Computed values

CdCl2-type nickel chloride, ε$_{biax}$ = +1% in the (0001) plane by hybrid DFT (HSE06) => net magnetic moment μ 0.67 μ_B/atom
Ga2AlAs3 [I-4m2] by rSCAN => harmonic mean of the directional hole effective masses 0.166 mₑ
zincblende Si$_{0.5}$Ge$_{0.5}$ by GFN1-xTB (tight binding) => volume 23.1 A^3/atom
Pt2GeSi [Pmma] by optB88-vdW => near-Fermi-level density of states (DOS, window half-width ≈ 0.2 eV) 0.195 states/eV per atom
trigonal TiO$_2$ (titanium dioxide) [P3$_2$21] by DFT-PBEsol => calculated energy band gap 3.41 eV; vs observed: TiO2 (phase not stated): band gap = 3.2 eV (bulk)
orthorhombic Ti$_2$CuAl [Cmmm] by DFT (r2SCAN) => longest Ti–neighbour distance in the first coordination sphere 2.894 angstrom
hexagonal MoSeTe [P$\bar{6}$m2], +1.8% shear deformation between [11$\bar{2}$0] and [1$\bar{1}$00] by optB88-vdW => strain-induced change in total energy 1.337 meV per atom, shearing stress (τ) 0.968 GPa
tetragonal HgClI [P$\bar{4}$m2] by RPBE+D3 (remark: doubtful: it includes the strain energy of another functional's geometry) => formation energy from the elements -0.44 eV per atom
orthorhombic ScPb$_2$SbO$_6$ [Imm2], ε$_{biax}$ = -1.6% in the (100) plane by AM05 => m$_e$* 0.35 mₑ
hexagonal ordered Cr$_2$Ga$_{0.5}$Al$_{0.5}$C [P$\bar{6}$m2] by DFT-PBEsol => near-Fermi-level density of states (DOS, window half-width ≈ 0.2 eV) 0.845 states/eV per atom
orthorhombic MoPt$_2$Si$_3$ [Pmc2$_1$], ε_[001] = -1.5%, uniaxial by DFT-PBE => near-Fermi-level density of states (DOS, window half-width ≈ 0.4 eV) 0.199 states/eV per atom
orthorhombic HfZr$_2$NbO$_8$ [Pmm2], ε_[100] = +1.5%, uniaxial by DFT-PBEsol => unit-cell parameter a 3.615 angstrom, lattice parameter b 3.533 angstrom, lattice parameter c 10.20 angstrom, mass density 7.416 g/cc, nearest-neighbor distance averaged over all atoms 2.059 angstrom, shortest Hf–X distance (X in the first shell) 2.051 angstrom